MnLu₂O₂I₄ in P-4m2 by r2SCAN+rVV10 => calculated band gap 2.47 eV
CaIBr in Pnma by r2SCAN+rVV10, from the elastic constants => longitudinal sound speed of a polycrystal 2.96 km/s, shear sound speed of a polycrystal 1.60 km/s, Debye temperature from the elastic constants 160 K
barium gold aluminum silicide Ba₂AuAlSi₂ in P-6m2 by r2SCAN => volume 27.7 Å³/atom
strontium tantalum oxide SrTa₂O₆ in P4/mmm, compare: structure by LDA against the same structure => energy in LDA above the lower structure in its try's report 22 meV per atom
BaPbO₆H₆ in P3 by r2SCAN => density 4.60 g/cm³, energy above competing phases 41 meV/atom, cohesive energy 3.91 eV/atom
cesium potassium indium antimonide Cs₂KInSb₂ in Ibam by PBE => energy of formation -0.47 eV/atom
europium yttrium aluminum oxide EuYAl₂O₆ in Pmn2₁ by r2SCAN => volume 10.3 Å³/atom
chromium vanadium fluoride CrV₂F₆ in P2₁/c by r2SCAN+U+rVV10 => calculated least direct gap 1.73 eV
TiTh₂GeO₈ in I-4m2 by r2SCAN, fully quasi-harmonic => mean linear thermal expansion at 300 K in the full quasi-harmonic approximation by r2SCAN 2.5 10⁻⁶/K
lead manganese oxide PbMn₃O₆ in R3 by r2SCAN => energy of formation -1.82 eV/atom
tetragonal MoBaO₄ by DD-r2SCANH with spin-orbit coupling => excess of the least direct gap over the band gap by DD-r2SCANH 0.00 eV
Y2PtSn in P21/m by r2SCAN => net moment 0.00 μB/atom